First-principles data

| formula | symmetry | system | functional | remark | formation energy [eV] |
|---|---|---|---|---|---|
| ordered Sn0.4375Si0.0625Ge0.5 | Cm | V_Ge^{0} (site 8 of 8), 48-atom cell, from the pure elements | DFT (PBEsol) | doubtful: a label or description may not fit the structure that was computed | 0.11 |